Simulation summary

thortveitite-type As2Mg2O7 | DFT-r2SCAN | mean distance from the As site to its 5 nearest neighbours 1.864 Å